First-principles data

Calculations on Sr2TiRuO6 [P4/mbm] with DFT-r2SCAN yield a near-Fermi-level density of states (DOS, window half-width ≈ 0.4 eV) of 0.154 states/eV per atom, a spin polarization near the Fermi level of -85.92 % and a max. atomic spin moment ms of 1.466 Bohr magnetons.